Calculated properties

r²SCAN gives RbKAgPS4 (space group I-4) a magnetization M of 0.0 μB per atom.